First-principles data

We ran scalar-relativistic r2SCAN on a pair of neutral Ba and Lu atoms in vacuum (most stable electronic state found) and found that its energy of the next electron configuration found above the lowest (0.5 Å apart) is 0.88 eV, its energy of the next electron configuration found above the lowest (0.6 Å apart) is 0.11 eV, its energy of the next electron configuration found above the lowest (0.8 Å apart) is 0.41 eV, its energy of the next electron configuration found above the lowest (0.9 Å apart) is 0.25 eV, its energy of the next electron configuration found above the lowest (1 Å apart) is 0.82 eV and its energy of the next electron configuration found above the lowest (1.1 Å apart) is 0.84 eV.
We ran r2SCAN+rVV10 on a vacancy of Se in free-standing monolayer WSe2 (2H) under 2% biaxial compression (remark: not checked against measurements) and found that its formation energy when neutral (from solid Se) is 2.45 eV, its formation energy when neutral (W-rich) is 1.66 eV and its formation energy when neutral (Se-rich) is 2.45 eV.
We ran rev-vdW-DF2 on CH3NH adsorbed on Mo(321) and found that its shortest bond from adsorbate N to surface Mo is 2.14 Å, its C-H bond length within the adsorbate is 1.10 Å, its C-N bond length within the adsorbate is 1.48 Å and its N-H bond length within the adsorbate is 1.03 Å.
When the reaction Ni(iPr-amd)2* → Ni(CH3CH(CH3)NC(CH2)NCH(CH3)CH3)(iPr-amd)* + H* on Ni/Si-terminated NiSi(111) precovered with 2.6 Si per nm² (1.54 nm² cell, iPr-amd: N,N'-diisopropylacetamidinate) is calculated with RPBE//rev-vdW-DF2 (remark: the clean surface was searched harder than the layer; it binds differently on the clean surface), the energy of the transition state less that on the clean surface, both relative to the gas is 0.93 eV.
We ran HSE06 on r2SCAN geometries on Zn-site Fe at the (111) ISF in zinc telluride [F-43m] (q = +1) (remark: not checked against measurements) and found that its segregation energy (on the site nearest the fault plane, negative if bound, from the side of the polar fault on which the guest's energy is lower) is 0.000 eV and its segregation energy (on the lowest site near the fault, negative if bound, from the side of the polar fault on which the guest's energy is lower) is -0.005 eV.
When GaN (P63mc) at a doping level of 2.7×10²¹ cm⁻³ (6.25% substitution of Ga by Si) (neutral dopants in a periodic supercell, undoped r2SCAN lattice parameters, without SOC) is calculated with r²SCAN (remark: not checked against measurements), the Fermi level above the conduction band edge (undoped host with as many electrons in rigid bands) is 1.883 eV and the density of states at the Fermi level (undoped host with as many electrons in rigid bands) is 3.7e+21 per eV per cm³.
We ran r²SCAN on interstitial B segregated to the tetragonal WSi<sub>2</sub>(110)/TiN(111) interface with Ti termination of the TiN (A = 0.71 nm² per solute, coincidence lattice of 4:9 surface meshes, azimuthal rotation 0.2°, TiN strained by 1.2% and 0.4%) (remark: not checked against measurements; an idealized interface, with no sites tried inside the TiN; the conductor would break within itself first) and found that its free-surface segregation energy from an interstitial site in bulk WSi2 (negative if bound) (solute on the TiN fracture surface) is -2.40 eV.
We ran scalar-relativistic PBE0 on a pair of neutral Ni and W atoms in vacuum (energies in the center-of-mass system, classical scattering by the repulsive branch of the lowest state identified) (remark: not checked against measurements) and found that its momentum-transfer cross section (at 100 eV) is 3.99 Å², its momentum-transfer cross section (at 300 eV) is 2.64 Å², its momentum-transfer cross section (at 1000 eV) is 1.56 Å² and its momentum-transfer cross section (at 3000 eV) is 0.880 Å².
When a Sc<sub>Ga</sub> center in IGZO [R3m] (1 × 10²⁰ neutral defects per cm³, ordered configuration, averaged over crystal directions) is calculated with PBEsol (partly with r2SCAN force constants) + T-matrix and Boltzmann transport (remark: the same calculation in r2SCAN missed its lab check; the real, disordered material conducts heat much less well), the lattice thermal conductivity at 300 K (free paths limited by boundaries to 20 nm) is 5.36 W/(m K), the lattice thermal conductivity at 300 K (free paths limited by boundaries to 100 nm) is 9.59 W/(m K) and the lattice thermal conductivity at 300 K (free paths limited by boundaries to 1000 nm) is 16.3 W/(m K).
When the band of the antisymmetric C-H stretch of CH3 bonded to N (the higher in wavenumber of 2 such; 2 modes per cell) at the reacting site after the step O-H* + SiMe2(NMe2)2 → O-SiMe2(NMe2)* + HNMe2 on hydroxylated α-Al2O3(0001), with 15.3 bridging OH per nm² (1.4 nm² cell) is calculated with PBEsol (remark: the product may have lower forms), the mean length of the stretching bonds is 1.103 Å.
When an O atom (neighbours Zn at 2.02 Å (which has 4 O), Zn at 2.06 Å (4 O), Zn at 2.08 Å (4 O), In at 2.13 Å (5 O); 2.32 Å from the defect) at an O vacancy (charge +2; the missing O was bonded to 3 In and 2 Zn; nearest metals Zn at 2.2 Å, In at 2.4 Å, In at 2.4 Å, Zn at 2.4 Å and In at 2.6 Å) in amorphous indium zinc oxide with an atomic In:Zn ratio of 1:2 is calculated with r2SCAN ΔSCF (remark: not checked against measurements; a learned potential made the glass; without the cell's charged background, about 0.2 eV higher per unit of positive charge), the core-level O 1s binding-energy shift (relative to its element's mean in the defect-free film) is 0.51 eV.
When a F<sub>i</sub> center in low quartz (silicon(IV) oxide) (global-minimum configuration found for each charge state) is calculated with HSE06 (remark: not checked against measurements), the change in formation energy at a hydrostatic volume change of -1.5% (charge -1, Fermi level at the valence band top) is 86 meV, the change in formation energy at a hydrostatic volume change of +1.5% (charge -1, Fermi level at the valence band top) is -91 meV, the change in formation energy at +2% biaxial strain in the (001) plane (charge -1, Fermi level at the valence band top) is -242 meV, the change in formation energy at -1% strain under uniaxial stress along [100] in the most favourable orientation (charge -1, Fermi level at the valence band top) is 28 meV and the change in formation energy at +1% strain under uniaxial stress along [100] in the most favourable orientation (charge -1, Fermi level at the valence band top) is -118 meV.
When the gas-phase ion-pair formation e⁻ + SiMe(NCO) → Si(NCO)⁺ + CH3⁻ + e⁻ is calculated with r2SCAN-D4//ωB97X-D3(BJ) (remark: not checked against measurements), the thermochemical threshold energy at 0 K is 10.10 eV.
We ran a mean-field microkinetic model on r2SCAN+rVV10//rev-vdW-DF2 (worse than guessing on published processes) on the Ir(CH<sub>2</sub>CHCH<sub>2</sub>)(CO)<sub>3</sub>/SiH<sub>4</sub>/H<sub>2</sub> thermal ALD process for IrSi on Si-terminated IrSi(011) (b < a < c) (doses: 10 Pa for 2 s then 100 Pa for 10 s then 100 Pa for 10 s, with 5 s purges) (remark: this model missed its lab check; growth from the precursor alone may be false; the model has no sink for the precursor's carbon, so any that stays limits growth; no growth of IrSi, with solid SiC favoured; that may be false, as this functional puts deposition too far uphill; not yet steady) and found that its net Ir growth per cycle (100 °C) is 0.00 atoms/nm², its net Si growth per cycle (100 °C) is 0.00 atoms/nm², its net Ir growth per cycle (200 °C) is 0.00 atoms/nm² and its net Si growth per cycle (200 °C) is 0.00 atoms/nm².
We ran LDA on (La, Nb):Hf<sub>0.5</sub>Zr<sub>0.5</sub>O<sub>2</sub>, antipolar orthorhombic Pbca, La/(all cations) = 12.5%, Nb/(all cations) = 12.5% (0 GPa, Hf<sub>12</sub>Zr<sub>12</sub>La<sub>4</sub>Nb<sub>4</sub>O<sub>64</sub> quasirandom supercell, single configuration) (remark: not checked against measurements) and found that its shortest edge of the pseudocubic cell is 5.035 Å, its middle edge of the pseudocubic cell is 5.078 Å and its longest edge of the pseudocubic cell is 5.228 Å.
When the H<sub>i</sub>–V<sub>In</sub> center in zinc-blende indium monophosphide [F-43m] (global-minimum configuration found for each charge state) is calculated with r²SCAN, the relaxation volume (charge -1, Fermi level at the valence band top) is -10.4 Å³, the relaxation volume (charge -1, Fermi level at the conduction band bottom) is -24.1 Å³, the slope of the formation energy with tensile biaxial strain in the (001) plane (charge -1, Fermi level at the valence band top, minimum over orientations) is 21 meV/%, the slope of the formation energy with tensile biaxial strain in the (001) plane (charge -1, Fermi level at the valence band top, maximum over orientations) is 50 meV/%, the slope of the formation energy with tensile strain under uniaxial stress along [110] (charge -1, Fermi level at the valence band top, minimum over orientations) is -3 meV/% and the slope of the formation energy with tensile strain under uniaxial stress along [110] (charge -1, Fermi level at the valence band top, maximum over orientations) is 34 meV/%.